{"formula": "Zr2SeS2", "sg": "C2/c", "xc": "r²SCAN", "ε2^inter(3 eV)": 5.6, "ε2^inter(5 eV)": 7.1}